Computed values

crystal; space group; system; method; theoretical band gap [eV]
Be2H3BO5; P1; -; rVV10; 5.18
Zn2Pt3V; P4/mmm; -; HSE06; 0.00
YHfZn6; P-6m2; -; PBEsol; 0.00
PtIr2Ge4; C2/m; (001)-oriented surface, 5.6 Å film; SOGGA; 0.00